DFT results

Crystal; Symmetry; Functional; Result
ordered Ba0.5Sr0.5As3; Cm; r²SCAN+rVV10; "interband ε2 at 0.5 eV 2.4; interband ε2 at 0.75 eV 2.1; interband ε2 at 1 eV 4.1; interband ε2 at 1.25 eV 5.7; interband ε2 at 1.5 eV 4.9; interband ε2 at 2 eV 6.3"
MgIn4Bi; Cmcm; DFT (r2SCAN); "interband ε2 at 0.5 eV 220; interband ε2 at 0.75 eV 130; interband ε2 at 1 eV 77; interband ε2 at 1.25 eV 51; interband ε2 at 1.5 eV 36; interband ε2 at 2 eV 22"
Mg5Cu6Zn; Immm; DFT (r2SCAN); "interband ε2 at 0.5 eV 108; interband ε2 at 0.75 eV 34; interband ε2 at 1 eV 17; interband ε2 at 1.25 eV 11; interband ε2 at 1.5 eV 11; interband ε2 at 2 eV 21"
D022 TaNi3; -; DFT (r2SCAN); "interband ε2 at 0.5 eV 1.4; interband ε2 at 0.75 eV 14; interband ε2 at 1 eV 21; interband ε2 at 1.25 eV 22; interband ε2 at 1.5 eV 26; interband ε2 at 2 eV 28"
BaRh2In2; Fddd; DFT (r2SCAN); "interband ε2 at 3 eV 9.5; interband ε2 at 5 eV 5.5"
Y4Mg3Ni2; P2/m; DFT (r2SCAN); "interband ε2 at 3 eV 10; interband ε2 at 5 eV 4.8"
ordered CaMg0.5Zn1.5Al2; P-4m2; DFT (r2SCAN); "interband ε2 at 0.5 eV 28; interband ε2 at 0.75 eV 27; interband ε2 at 1 eV 26; interband ε2 at 1.25 eV 17; interband ε2 at 1.5 eV 18; interband ε2 at 2 eV 23"
Ti2PtAgAl2; P-6m2; DFT (r2SCAN); "interband ε2 at 3 eV 10; interband ε2 at 5 eV 13"
Ti3GaAl2; Cmmm; DFT (r2SCAN); "interband ε2 at 0.5 eV 41; interband ε2 at 0.75 eV 29; interband ε2 at 1 eV 20; interband ε2 at 1.25 eV 19; interband ε2 at 1.5 eV 18; interband ε2 at 2 eV 17"
CuNiTe4; C2/m; DFT (r2SCAN); "interband ε2 at 3 eV 7.6; interband ε2 at 5 eV 4.8"
VNi9In2; P4/mmm; DFT (r2SCAN); "interband ε2 at 0.5 eV 59; interband ε2 at 0.75 eV 72; interband ε2 at 1 eV 81; interband ε2 at 1.25 eV 72; interband ε2 at 1.5 eV 48; interband ε2 at 2 eV 26"
Sr2MnO3Cl; P4/nmm; r²SCAN+U; "interband ε2 at 0.5 eV 3.3; interband ε2 at 0.75 eV 2.0; interband ε2 at 1 eV 1.9; interband ε2 at 1.25 eV 2.2; interband ε2 at 1.5 eV 1.1; interband ε2 at 2 eV 0.93"
Sc2AsTe; P6_3/mmc; DFT (r2SCAN); "interband ε2 at 3 eV 9.7; interband ε2 at 5 eV 8.1"
Mg4Zn3In; P4/mmm; DFT (r2SCAN); "interband ε2 at 3 eV 7.9; interband ε2 at 5 eV 1.2"
ZrNiZn11; C2/m; DFT (r2SCAN); "interband ε2 at 3 eV 25; interband ε2 at 5 eV 7.8"
Ho4IrIn; F-43m; DFT (r2SCAN); "interband ε2 at 0.5 eV 82; interband ε2 at 0.75 eV 48; interband ε2 at 1 eV 40; interband ε2 at 1.25 eV 31; interband ε2 at 1.5 eV 24; interband ε2 at 2 eV 14"